PET-OMat-S (machine-learned potential) run on ordered Sb2S1.5Te1.5 (No. 71) finished: volume = 28.5 Å³ per atom